Computed values

Calculations on a Sb atom (in C4H10O2Sb; bonded to 2 O, and to O of the surface) of the adsorbed product of the step O-H* + Sb(OEt)3 → O-Sb(OEt)2* + EtOH on low-cristobalite SiO2 (101) facet terminated by single silanols at 4.9/nm² (θ = 0.61 nm⁻²) with PBEsol ΔSCF on r²SCAN+rVV10 geometries (remark: not checked against measurements; the product may have lower forms; less sure, as electrons probably drifted into a level that the hole pulls down) yield a core-level Sb 3d5/2 binding-energy shift (relative to Sb bonded to 3 O in gaseous Sb(OEt)3) of 0.21 eV.